DFT results

When one NO molecule in borophosphosilicate glass (Si28B6P4O75, B:P:Si = 3:2:14) (energetically preferred site in one glass model, centered 3.02 Å from the nearest atom of the unperturbed network, closest approach N–O at 2.90 Å) is calculated with r2SCAN+rVV10 (remark: not checked against measurements; the glass is a bond-switching model; the search can miss sites where the gas takes an electron or reacts), the E_sol (vs. free gas, < 0 if bound) is -0.37 eV and the ZPE term in the dissolution energy is 0.03 eV.

When an Au_{Al} center in CuAl2 (I4/mcm) (rich limits from the elemental reference phases or the onset of spontaneous vacancy formation, neglecting secondary compound phases) is calculated with RPBE on r2SCAN geometries (remark: not checked against measurements), the heat of solution of bulk gold at the Cu-rich limit is -0.13 eV and the heat of solution of bulk gold at the Al-rich limit is 0.10 eV.

When one Cl2 molecule in amorphous SiCN:H with a hydrogen content of 39 at.% (simulation cell Si36N22C28H54) (energetically preferred site in one glass model, centered 2.8 Å from the nearest atom of the unperturbed network, closest approach Cl–N at 2.21 Å) is calculated with r2SCAN+rVV10 (remark: not checked against measurements; the glass is a bond-switching model; for the intact gas, which may also react with the glass; the gas is partly an ion, which semilocal DFT favours), the E_sol (vs. free gas, < 0 if bound) is -0.99 eV and the ZPE term in the dissolution energy is 0.02 eV.

When one N2 molecule in Si3N4 (amorphous) (at the minimum-energy site of one simulation cell, centre 2.52 Å from the closest atom of the guest-free glass, closest contact N···N = 2.39 Å) is calculated with r2SCAN+rVV10 (remark: not checked against measurements; a learned potential made the glass; for the intact gas, which may also react with the glass), the E_sol (vs. free gas, < 0 if bound) is 1.17 eV and the ZPE term in the dissolution energy is 0.07 eV.

We ran r2SCAN+rVV10 on one NH3 molecule in Si4O5N2 (amorphous) (energetically preferred site in one glass model, centered 2.32 Å from the nearest atom of the unperturbed network, closest approach N–Si at 2.01 Å) (remark: not checked against measurements; a learned potential made the glass) and found that its E_sol (vs. free gas, < 0 if bound) is -0.97 eV and its ZPE term in the dissolution energy is 0.16 eV.

When He bound to a monovacancy in Cu (Fm-3m) (He with 12 Cu in its coordination shell, energy to create the vacancy included, uptake from He gas) is calculated with RPBE on rescaled r2SCAN geometries (remark: not checked against measurements), the solution energy E_sol excluding zero-point energy is 2.53 eV and the heat of solution with the ZPE correction calculated in r2SCAN is 2.60 eV.

We ran PBEsol on r2SCAN geometries on an extra Mo atom in amorphous Zn2SiO4 (charge +3, Fermi level at mid-gap, mean over cells' lowest sites) (remark: not checked against measurements; a learned potential made the glass) and found that its formation energy with μ_Mo = E(bulk Mo) is 0.32 eV and its dissolution energy with respect to a free Mo atom is -6.79 eV.

When a H_{i} center in TiC (Fm-3m) (most favorable position, H 1-fold coordinated by C, with respect to H in gaseous H2) is calculated with PBEsol on rescaled r2SCAN geometries (remark: not checked against measurements), the solution energy E_sol excluding zero-point energy is 0.81 eV and the heat of solution with the ZPE correction calculated in r2SCAN is 0.99 eV.